Calculated properties

At the rev-vdW-DF2//r2SCAN+rVV10 level, the reaction O-[C6H15Si]* + MoCl5 → O-MoCl4* + [C6H15Si]Cl at a full inhibitor layer of butyl(dimethylamino)dimethylsilane (bound by SiMe2(nBu)(NMe2) + H* → SiC6H15* + C2H7N; 2.1 per nm²) on amorphous SiO2 with 4.1 OH/nm² (slab cell with a surface area of 1.45 nm²) (remark: not checked against measurements; one patch of a glass that a learned potential made; the slab has a lower form) shows a final-state energy with products adsorbed, relative to reactants at infinite separation of 0.84 eV. At the r2SCAN+rVV10 level, single Co atom on freestanding 1T-HfS2 monolayer with one S vacancy in the top S layer (remark: this method missed its lab check) shows an E_ads at the most favorable site, referenced to the isolated atom, positive for binding of 4.38 eV, an energy of the transition state for crossing the sheet, with the free atom as zero of -2.37 eV, an E_f at the lowest-energy site (μ_Co = bulk Co) of 0.52 eV, an E_f of the penetration transition state (μ_Co = bulk Co) of 2.52 eV, a most favourable site energy, adatom on the perfect sheet taken as zero of -0.84 eV and an ETS for penetration vs. adatom on the pristine sheet of 1.17 eV. At the ωB97M-V/C-PCM//B3LYP-D4 with no outer waters level, [WO(O2)2(H2O)2](aq) + H2O2(aq) = [WO(HO2)(H2O2)(O2)(OH)](aq) + H2O (ligand, in any protonation state: peroxide) (remark: not checked against measurements, and ωB97M-V/SMD's mean absolute error on binding constants is 8.1 log units) shows a logarithmic equilibrium constant log K at 25 °C of -4.7. At the r2SCAN+rVV10 level, a 180° domain wall on the (010) plane of Pca2_1 HfO2 (with the tetragonal pattern reversed and the polar layers in register, which is locally Pbca, strained across the polar axis by +3% along a and 0% along b) shows an avg. Hf bond length, mid-domain of 2.160 Å, a d_mean(Hf) at the domain wall of 2.157 Å and a mean bond length about Hf atoms at the energy maximum along the wall-migration path of 2.199 Å. According to PBEsol, the arsenic interstitial in corundum (Al2O3) (in the lowest-energy configuration along its migration path) (remark: not checked against measurements) has a relaxation volume in charge state -1 with the Fermi level at the valence band maximum of 26.8 Å^3 and an Ω_rel for q = -1 with EF at the conduction-band minimum of 18.6 Å^3. According to harmonic transition-state theory on r2SCAN+rVV10//rev-vdW-DF2, the reaction Ti(N(CH3)2)3(Cp)* → Ti(N(CH3)2)2(Cp)* + N(CH3)2* on Si-terminated C54-TiSi2(111) (remark: the same calculation in rev-vdW-DF2 missed its lab check on barriers) has a 200 °C forward rate constant, log10(k/s⁻¹) of 4.4, a 300 °C forward rate constant, log10(k/s⁻¹) of 5.9, a 400 °C forward rate constant, log10(k/s⁻¹) of 6.9, a lg(k_rev/s⁻¹) at 300 °C, site-normalised, unit coverages of -0.9 and a log10 of the reactive uptake coefficient per gas-surface collision at T = 300 °C of -3.4. According to CCSD(T)//ωB97X-D3(BJ), the reaction FeOBr2(g) + e⁻ → FeBr2(g) + O⁻(g) (remark: not checked against measurements; some of this molecule's thresholds have a large triples correction) has a thermodynamic threshold energy at 0 K of 1.11 eV. According to HSE06 on r2SCAN geometries, an O atom (bonded to 1 In, 1 Ga and 1 Zn at 1.83 to 2.18 Å) in amorphous mixed oxide of indium, gallium and zinc in the atomic proportions 2:2:1 (pristine structure from quench run 8) (remark: such values missed their lab check; a learned potential made the glass; the sign means little, as η is near 1) has an electric quadrupole coupling constant C_Q of the O-17 nucleus of -3.21 MHz. According to ωB97M-V//ωB97X-D3(BJ), gaseous SbPhCl (name: chloro(phenyl)antimony) (remark: not checked against measurements) has an AEA of 1.68 eV. At the PBEsol + transition-state theory with r2SCAN vibrations level, Al vacancy in Al4Ca in I4/mmm (remark: the same calculation in r2SCAN missed its lab check on diffusion in compounds; the barrier is too low for transition-state theory) shows a lg D of the defect itself, ⊥ c, 300 °C, D in cm² s⁻¹ of -3.7. At the binary-encounter-Bethe (BEB) theory on Hartree-Fock orbitals with an ωB97M-V threshold level, gaseous SnH3(tBu) (name: (tert-butyl)trihydridotin) (remark: not checked against measurements) shows a maximum total electron-impact ionization cross section of 15.7 Å² and an electron energy at the ionization cross section maximum of 68 eV. At the LAK on r2SCAN geometries level, an In atom (with a share of the trapped electrons; neighbours O at 2.13, 2.25, 2.43 and 2.45 Å; nearest metal Zn at 2.62 Å; 3.02 Å from the defect) at interstitial H (charge -1; as a hydroxyl; nearest metals Ga at 2.4 Å, Zn at 2.5 Å, Zn at 2.5 Å, Ga at 2.8 Å and In at 3.0 Å) in amorphous In-Ga-Zn oxide (In:Ga:Zn = 1:4:1) (remark: such values missed their lab check, which had only other elements; a learned potential made the glass; it may ionize in a larger cell; metals trap two of the electrons, and in HSE06 such forms are almost never as stable as charge +1) shows a ¹¹⁵In C_Q of -370 MHz and a quadrupolar asymmetry of 0.31.